Calculated properties

DFT-HSE06 run on an N vacancy near the interface of HfO2 on GaN(0001), 3.5 Å into the GaN from interface 2, the N face, (000-1), of GaN against HfO2, at a site bonded to 4 Ga (remark: one site in one model; this method missed its lab check) finished: isotropic part of the 69Ga hyperfine tensor at the atom with the largest spin, charge state +2 = 178.3 MHz